DFT results

With r2SCAN+rVV10, we obtain for hexagonal AlN (10-10) deposited on cubic TiN (100) (remark: an idealized interface; this method failed its lab check) an inverse interfacial capacitance density in the optical limit of -0.5 m²/F and an interface contribution to EOT (frozen ions) of -0.2 angstrom.

Calculations on hexagonal Ti (0001) deposited on GaSe (0001) (P-6m2) with r2SCAN+rVV10 yield a shortest interatomic distance across the interface of 2.37 angstrom and an interface dipole potential of -0.53 eV.

With r2SCAN+rVV10, we obtain for trigonal PtSe₂ (0001) deposited on orthorhombic Co₂Si (001) a W_sep of 1.20 J m⁻², a shortest interatomic distance across the interface of 2.21 angstrom and a work function of PtSe₂ minus that of Co₂Si of 0.15 eV.

Calculations on a CrFe/a-Al₂O₃ gate stack with r²SCAN (remark: a learned potential made the glass; this method failed a lab check: effective work function on HfO₂) yield a gate electrode EWF of 4.223 eV.

With r2SCAN+rVV10 with HSE06 band edges, we obtain for tetragonal LaCuOS (001) grown on cubic GaSb (100) a band offset VBM(LaCuOS) − VBM(GaSb) of -0.69 eV and a band offset CBM(LaCuOS) − CBM(GaSb) of 1.56 eV.

Calculations on CdS/MgSe on InP(110) with HSE06 + SOC yield a band offset CBM(MgSe) − CBM(CdS) of 1.216 eV, a band offset VBM(CdS) − VBM(MgSe) of 0.231 eV, a theoretical E_g(CdS) of 2.087 eV and a theoretical E_g(MgSe) of 3.533 eV.

With r2SCAN+rVV10 with HSE06 band edges, we obtain for tetragonal MoO₂ (001) deposited on orthorhombic GeS (001) (remark: this method failed a lab check: a barrier's change between two metals on one substrate) a φ_Bn of 1.36 eV and a φ_Bp of 0.32 eV.

With r2SCAN+rVV10, we obtain for orthorhombic ZrSi (111) deposited on orthorhombic In₄Se₃ (010) a shortest interatomic distance across the interface of 2.76 angstrom and an interface dipole potential of -0.03 eV.